Simulation summary

bare Si(100), with buckled dimers (p(2×2)), surface Si atom (bonded to 3 Si, and to Ta of the adsorbate; 0.3 Å below the adsorbate-free surface's top heavy atom) beside intact adsorbed TaF5, coverage 0.85 per nm² / PBEsol ΔSCF on r2SCAN+rVV10 geometries (remark: its lab check passed, but had no case like this; partly dissociated, with a bond stretched by over 18%) / core-level Si 2p3/2 binding energy (from the vacuum level of the adsorbate-free surface, calibrated to one measured line): 104.12 eV / core-level Si 2p3/2 binding-energy shift (relative to the substrate's own line): -0.22 eV